Computed values

## low-density amorphous InGaZnO₄ (5.24 g/cm³), O atom (neighbours Ga at 1.87 Å (which has 4 O), Zn at 1.89 Å (4 O), In at 2.12 Å (5 O)), defect-free, melt-quenched sample 1, broadened by 1 eV, energy scale aligned to the experimental peak of ZnO
r²SCAN with a full core hole results
remark: not checked against measurements; a learned potential made the glass
absolute height of the 1st of 3 peaks in the oxygen K-edge absorption spectrum: 0.98 Mb
cross section at the 2nd of 3 maxima in the O K-edge NEXAFS: 0.86 Mb
O K-edge absorption cross section at the 3rd of 3 peaks: 0.40 Mb